Crystal	Space group	Case	measured	Method	Result
ordered Mg₀.₂₅Zn₀.₇₅O	P4̄3m, no. 215	-	-	PBEsol+D3(BJ)	incompressibility 133 GPa
Ga3PSb2	I-4m2	(100) surface, 8.5 Å film	-	DFT-PBE	mean nearest-neighbor separation 2.527 Å; film thickness t from the outermost nuclear positions 7.036 Å; minimum atomic pair distance r_min 2.357 Å
Pt2Si	Pnma	(010) surface, 3.6 Å film	-	DFT-PBEsol	mean nearest-neighbor separation 2.375 Å; film thickness t from the outermost nuclear positions 2.060 Å; minimum atomic pair distance r_min 2.367 Å
ordered In₀.₅Ga₀.₅As	P3m1, no. 156	biaxially strained by -1.5% in the (0001) plane	In0.5Ga0.5As (alloy): band gap 0.8 eV (polycrystal, 100 K, direct, n = 5e16 to 2.5e18 cm-3, photoconductivity)	hybrid DFT (HSE06)	calculated largest energy gap near the Fermi level 0.346 eV; calculated occupied-unoccupied gap 0.346 eV
In4GaAs5	R3m	(11-20) surface, 8.5 Å film	-	DFT-PBEsol	VBM depth below vacuum 4.94 eV
In2TeSe	Cm	sheet, 2 layers	-	r2SCAN+D3(BJ)	EA 4.21 eV
Sr₃P₄ (010)	Fdd2, no. 43	film 8.6 angstroms in thickness	-	hybrid DFT (HSE06)	calculated minimum direct energy gap 1.703 eV
Sn2PtS3Se3	Cm	-	-	r2SCAN+rVV10	length of lattice vector a 19.11 Å; lattice constant b 3.703 Å; lattice constant c 5.901 Å; calculated density 6.088 g/cm^3; mean nearest-neighbor separation 2.519 Å; cell angle beta (conventional cell) 90.04 degrees